Computed values

Sr₂NiIrO₆ (#14) / r2SCAN+U / Curie Weiss temperature -46 K
KTlNiF₆ (#163) / r2SCAN+U / Curie Weiss temperature -0.48 K
BiCr(PO4)2 (P-3m1) / r2SCAN+U / Curie Weiss temperature -37 K
MnHfSb₂O₈ (#65) / r2SCAN+U / Curie Weiss temperature -36 K